First-principles data

[optB86b-vdW on r²SCAN geometries] MoN (No. 62), Zn in solid solution, chemical-potential range limited by precipitation of the pure elements or by vacancies forming spontaneously, without other compounds as competing phases (remark: the same calculation in r2SCAN missed its lab check; the perfect host can distort, which makes this less sure; this route is in doubt): equilibrium activation energy of diffusion by Mo vacancies, from its most stable site (Mo-rich) = 3.98 eV, equilibrium activation energy of diffusion by Mo vacancies, from its most stable site (N-rich) = 2.91 eV
[PBEsol ΔSCF on r²SCAN+rVV10 geometries] Ir(111), with a quarter layer of O in fcc hollows (2×2), C atom (bonded to 2 H and O, and to Ir of the surface) of intact adsorbed HCHO, coverage 0.98 per nm² (remark: not checked against measurements; at best metastable, as a reacted form is lower): core-level C 1s binding-energy shift (relative to C bonded to 2 H and O in gaseous HCHO, after adding the adsorbate-free surface's work function) = -4.43 eV
[RPBE] a regular Si-O bond near the interface of SiO2 on the polar faces of 4H-SiC (model 3), 0.2 Å into the amorphous SiO2 from interface 1, the Si face, (0001), of 4H-SiC against SiO2, total charge 0, reaction: Si-O + HF → Si-F + H-O (remark: one path at one site in one model; not checked against measurements): energy of the initial state relative to the neutral site alone and HF in the gas = 0.32 eV, energy of the transition state relative to the neutral site alone and HF in the gas = 1.07 eV, energy of the final state relative to the neutral site alone and HF in the gas = -0.57 eV
[HSE06-D3(BJ)//r²SCAN+rVV10] bare (110) surface of GaP, etch step *PH2 + *PH → *P + PH3(g) (PH3 forming from PH2 and a neighbouring PH; once the site has reacted with 3 HBr), periodic slab with a lateral area of 1.25 nm² (remark: not checked against measurements; a better way to the gas may need less; the initial surface may have a lower form): overall barrier (largest rise from any state to a later one, desorption included) = 2.45 eV
[LAK on r²SCAN geometries] amorphous 4:1:1 indium-gallium-zinc oxide, Ga atom (bonded to 5 O; 3.61 Å from the defect) at an O vacancy (charge 0; the missing O was bonded to 3 In; nearest metals In at 1.7 Å, In at 2.1 Å, In at 2.5 Å, In at 3.1 Å and In at 3.1 Å) (remark: such values missed their lab check; a learned potential made the glass; it may ionize in a larger cell): quadrupole coupling C_Q of ⁷¹Ga = -16.9 MHz
[RPBE on rescaled r²SCAN geometries] Cu (No. 225), Ru-Ti complex formed by replacing two Cu atoms with one Ru and one Ti, separated by 2.34 Å, their lattice sites by 2.53 Å, 4 host atoms adjacent to both, 108-site supercell (remark: the same calculation in r2SCAN missed its lab check on indium's pairs in Cu and Ag; the interaction reaches far, so further shells and periodic images may matter): binding energy (positive if they attract) = 0.806 eV
[HSE06 hybrid DFT] N vacancy plus H close to the interface between Si3N4 and a polar face of Al0.25Ga0.75N, a-Si3N4, 1.2 Å from interface 1 on metal-polar Al0.25Ga0.75N(0001) (remark: one site in one model; shallow levels aren't counted; the passivant doesn't stay bonded at the defect; its depth differs with its charge): stable charge with the Fermi level at the VBM of Al0.25Ga0.75N = 4 e, stable charge with the Fermi level at the CBM of Al0.25Ga0.75N = 0.00 e
[r²SCAN + harmonic transition-state theory] Ta (P42/mnm), B migration by the interstitial mechanism, in the fastest direction, within the (001) plane (remark: this method missed its lab check on diffusivities): log10 of the diffusivity in m²/s (100 °C) = -20.4, log10 of the diffusivity in m²/s (400 °C) = -13.8, log10 of the diffusivity in m²/s (800 °C) = -10.7, activation energy of diffusion (Arrhenius slope at 400 °C) = 1.09 eV, log10 of the diffusion prefactor D0 in m²/s (400 °C) = -5.6
[r²SCAN ΔSCF on r²SCAN+rVV10 geometries] bare GaN(10-10) surface, surface Ga atom (bonded to 3 N, and to Cl of the adsorbate; 0.1 Å below the adsorbate-free surface's top heavy atom; Ga-N 1.84 to 1.95 Å, Ga-adsorbate Cl 2.34 Å; one of 2 alike) beside intact adsorbed TaCl5, coverage 1.01 × 10¹⁴ cm⁻² (remark: its lab check passed, but had no case like this; partly dissociated, with a bond stretched by over 18%; its calibration, in a metal, may not carry over): core-level Ga 2p3/2 binding energy (from the vacuum level of the adsorbate-free surface, calibrated to one measured line) = 1121.84 eV
[HSE06-D3(BJ)//r²SCAN+rVV10] bare anatase TiO2(101), reaction SiH(NMe2)3 → SiH(NMe2)2* + NMe2* (dissociative adsorption), 1.16 nm² cell: theoretical gap of the thin slab with its surface states (before the step) = 4.04 eV, highest occupied level of the slab (before the step, relative to vacuum) = -8.58 eV, lowest unoccupied level of the slab (before the step, relative to vacuum) = -4.55 eV, theoretical gap of the thin slab with its surface states (at the transition state) = 1.53 eV, theoretical gap of the thin slab with its surface states (with the products adsorbed) = 2.19 eV
[r²SCAN on HSE06 geometries] cubic Y2O3, Ge-Zr pair (Ge(Y)–Zr(Y)), charge +1, spin 1/2, on the Y site with 6 O at a mean 2.28 Å and the Y site with 6 O at a mean 2.28 Å, about C1 symmetry, nucleus: Zr with 6 O at 2.00 to 2.21 Å, part of the defect, 3.87 Å from the atom with the most spin (remark: this charge is never the stable one; the isotropic part lacks core polarization; in a test radical the isotropic part was over 25% off the all-electron value): axial ⁹¹Zr hyperfine coupling b (A∥ = a + 2b) = 0.23 MHz
[ωB97X-D3(BJ)] the gas-phase reaction HfCpCl3 + Si(OH)(OSiH3)3 → HfCp(OH)Cl2 + SiCl(OSiH3)3, second reactant: a molecular model of a lone silanol; surface modeled: silica: reaction entropy at 298 K and 1 bar = -4.9 J/(mol K)
[r²SCAN with a full core hole] a-GaZnO (Ga:Zn = 5:1), O atom (neighbours Ga at 1.85 Å (which has 4 O), Ga at 1.88 Å (4 O), Ga at 1.93 Å (4 O); 2.43 Å from the defect) at an O vacancy (charge +2; the missing O was bonded to 3 Ga; nearest metals Ga at 2.0 Å, Ga at 2.1 Å, Ga at 2.7 Å, Ga at 2.7 Å and Zn at 3.2 Å), 1 eV broadening applied, energy calibrant: measured ZnO peak (remark: not checked against measurements; a learned potential made the glass): peak cross-section of the O K-edge absorption (1st of 2 peaks) = 1.35 Mb, peak cross-section of the O K-edge absorption (2nd of 2 peaks) = 0.94 Mb
[r2SCAN meta-GGA] TiN (No. 225), ordered alloy with V substituting for 1 of 8 Ti atoms, neutral Ti7VN8 cell of symmetry Fm-3m, in tension along [100], other stresses relaxed: magnetic moment (per 16-atom cell, at 12.5% tensile strain) = 1.32 μB, magnetic moment (per 16-atom cell, at 15% tensile strain) = 1.41 μB, magnetic moment (per 16-atom cell, at 17.5% tensile strain) = 1.53 μB, magnetic moment (per 16-atom cell, at 20% tensile strain) = 1.65 μB
[r²SCAN on r²SCAN+rVV10 geometries] amorphous HfO2 with 6.7 OH per nm², C atom (bonded to 2 H and 2 F) of intact adsorbed CH2F2, coverage 0.84 per nm² (remark: one small patch, and a learned potential made the glass; less sure, as electrons probably drifted into a level that the hole pulls down): Bader charge of C (with the core hole, counting its charge) = 0.18 e, adsorbate's gain of Bader electrons with the core hole (which overstates the charge transfer) = 0.14
[LAK ΔSCF on r²SCAN geometries] a-GaZnO (Ga:Zn = 1:1), metal atom (of those within 4 Å) whose 1s level changes most at an O vacancy (charge +2) (remark: not checked against measurements; a learned potential made the glass; without the cell's charged background, about 0.2 eV higher per unit of positive charge; most sites include a lasting rearrangement of the glass): core-level Zn 2p binding-energy shift (relative to its element's mean in the defect-free film, mean over 27 sites where that is Zn) = 0.50 eV, core-level Zn 2p binding-energy shift (relative to its element's mean in the defect-free film, lowest of 27 sites where that is Zn) = -0.64 eV, core-level Zn 2p binding-energy shift (relative to its element's mean in the defect-free film, highest of 27 sites where that is Zn) = 1.31 eV, core-level Zn 2p binding-energy shift (relative to its element's mean in the defect-free film, mean over the 7 sites where it's bonded to 3 O) = 0.86 eV, core-level Zn 2p binding-energy shift (relative to its element's mean in the defect-free film, mean over the 20 sites where it's bonded to 4 O) = 0.37 eV
[HSE06 hybrid DFT] corundum (Al2O3), Hf-Zr pair (Hf(Al)–Zr(Al)), charge +1, spin 1/2, about C3 symmetry, nucleus: Hf with 6 O at 2.00 to 2.13 Å, part of the defect, 2.75 Å from the atom with the most spin (remark: hardly checked against measurements for such a metal; the orbital term is left out, and may be large; the isotropic part lacks core polarization): principal ¹⁷⁷Hf hyperfine value (smallest in size) = -0.03 MHz, principal ¹⁷⁷Hf hyperfine value (middle in size) = -0.03 MHz, principal ¹⁷⁷Hf hyperfine value (largest in size) = 12.7 MHz
[r²SCAN with HSE06 band edges] ordered inverse spinel Zn2SnO4 (No. 91), Si dopant on a Sn site (Si(Sn)), each chemical potential set to the energy per atom of the pure element (remark: not checked against measurements): formation energy with Fermi level in mid gap = -2.52 eV, most stable charge with Fermi level in mid gap = 0.00 e
[HSE06 ΔSCF on r²SCAN+rVV10 geometries] α-cristobalite SiO2(101) surface with 4.9 single silanol groups per nm², Si atom (in a molecule with no bond to the surface; bonded to N and 3 C) of intact adsorbed SiMe3(NH2), coverage 0.61 × 10¹⁴ cm⁻² (remark: not checked against measurements): core-level Si 2p3/2 binding-energy shift (relative to Si bonded to N and 3 C in gaseous SiMe3(NH2)) = 0.09 eV
[r²SCAN+rVV10] ZrSSe/SnS2 stack with the upper layer slid 5/12 of the long diagonal away from AbC CaB stacking, ZrSSe uppermost in S-Zr-Se order from the bottom, in-plane positions lettered from the bottom up, anions as capitals, layers strained to match, AbC AbC corresponds to 1/3 (remark: not checked against measurements): energy relative to AbC AbC stacking = 10.56 meV per unit cell, interlayer spacing between the facing atomic planes = 3.080 Å, electrostatic potential step (vacuum above minus below) = -32.9 mV
[HSE06 hybrid DFT] stibnite Sb2S3, Cr dopant on a Sb site (Cr(Sb)), 4c Wyckoff site, 5 S neighbors, mean distance 2.70 Å (remark: a charge may not be stable; this method missed its lab check): lowest stable charge = -3 e
[HSE06 on r²SCAN geometries] a-GaZnO (Ga:Zn = 1:5), Ga atom (bonded to 4 O; 2.02 Å from the defect) at an O vacancy (charge +2; the missing O was bonded to 1 Ga and 3 Zn; nearest metals Ga at 2.0 Å, Zn at 2.1 Å, Zn at 2.6 Å, Zn at 2.7 Å and Ga at 3.2 Å) (remark: such values missed their lab check; a learned potential made the glass): quadrupole coupling C_Q of ⁷¹Ga = 29.3 MHz
[HSE06 on r²SCAN geometries] amorphous In-Ga oxide (In:Ga = 3:1), O atom (bonded to 3 In and 1 Ga at 2.02 to 2.16 Å), defect-free, quenched sample 8 (remark: such values missed their lab check; a learned potential made the glass): quadrupole coupling C_Q of ¹⁷O = -1.21 MHz
[PBE0-D3(BJ) on r²SCAN+rVV10 geometries] glassy GeSe2, reaction Ge-Se + NH3 → Ge-NH2 + H-Se of one molecule with one Ge-Se bond, for one 2.37 Å Ge–Se bond chosen for its low-energy transition state, attacked Ge coordinated by 4 Se, leaving Se by 2 Ge, Ge–Se–Ge angle 101° (remark: barely checked against measurements; a learned potential made the glass; probably about 0.2 eV too low, to judge by coupled cluster on molecules; a higher saddle may lie on the way): transition-state energy (relative to the free gas and the empty glass) = 0.32 eV, activation barrier (from the molecule's lowest state beside the bond) = 0.75 eV
[r²SCAN ΔSCF on r²SCAN+rVV10 geometries] (0001) surface of ruthenium with every fcc hollow occupied by one hydrogen atom, surface Ru atom (bonded to 3 H and 9 Ru, and to Al of the adsorbate; 0.1 Å above the adsorbate-free surface's top heavy atom) beside intact adsorbed AlMeCl2, coverage 0.99 × 10¹⁴ cm⁻² (remark: its lab check passed, but had no case like this): core-level Ru 3d5/2 binding energy (from the Fermi level, calibrated to one measured line) = 279.76 eV, core-level Ru 3d5/2 binding-energy shift (relative to the substrate's own line) = -0.24 eV, initial-state part of the Ru 3d5/2 shift (relative to the substrate's own line) = -0.25 eV, final-state (screening) part of the Ru 3d5/2 shift (relative to the substrate's own line) = 0.01 eV
[DFT-LDA] Mn_Al at the Σ5(210)[001] STGB in NiAl (CsCl structure), 2.73 solutes per nm² of boundary: magnetic moment of the Mn solute = 3.21 μB
[r2SCAN meta-GGA] TaAl3 (No. 139), D022, uniaxial [001] tension under a fixed hydrostatic pressure of 4 GPa, all other stress components relaxed, stress and strain taken as increments from the hydrostatic state: transverse strain (perpendicular to the load and to [100], at 15% tensile strain) = -1.5 %
[r2SCAN meta-GGA] heavily doped InP (F-43m) with 3.12% substitution of In by Ca ([Ca] = 6.1×10²⁰ cm⁻³), periodic dopants (q = 0), undoped r2SCAN+rVV10 cell (remark: the same calculation in HSE06 missed its lab check): change from spin-orbit coupling in the optical effective mass (undoped host with as many holes in rigid bands) = 7 %
[r²SCAN+rVV10] one Cs atom on free-standing monolayer 1H-MoTe2 with two Te vacancies, one in each face and as close as they can be (remark: not checked against measurements): barrier to pass through the sheet from where it lands = 2.12 eV
[LC-ωPBE-D3(BJ)/SMD//B3LYP-D4] Si–O bond cleavage in Si(OSiH3)(OH)2-OSiH3 (a cluster model of SiO2) by HF2⁻ in aqueous solution, 2 additional explicit water molecules, 1 M etchant, associative mechanism (remark: this method missed its lab check): Gibbs energy barrier at 25 °C (largest rise from the reactants or any minimum reached first) = 51.6 kJ/mol, log10 of the Eyring rate per bond in s⁻¹ (25 °C, 1 mol/L of etchant) = 3.8
[r2SCAN meta-GGA] a-GaZnO (Ga:Zn = 1:2), H atom (of a hydroxyl; nearest O at 1.008 and 1.58 Å; its O has Ga at 1.91 Å (which has 4 O), Zn at 1.96 Å (3 O), Zn at 2.18 Å (5 O)) at an O vacancy holding two H (charge +2; as one H on metal and a hydroxyl; the missing O was bonded to 1 Ga and 3 Zn; nearest metals Zn at 1.7 Å, Zn at 2.0 Å, Zn at 2.9 Å, Ga at 3.0 Å and Zn at 3.1 Å) (remark: such values missed their lab check, which had only other elements; a learned potential made the glass; includes a lasting rearrangement of the glass): quadrupole coupling C_Q of ²H = 0.176 MHz, field-gradient asymmetry η = 0.07
[r²SCAN+rVV10] polar orthorhombic (Pca21) Hf0.5Zr0.5O2 with N on 3.12% of the anion sites and compensating vacancies on 1.56% of the O sites, (001) thin film under -2% biaxial strain, one quasirandom Hf16Zr16O61N2 supercell (remark: not checked against measurements): lattice constant a = 5.143 Å, lattice constant b = 4.941 Å, lattice constant c = 5.150 Å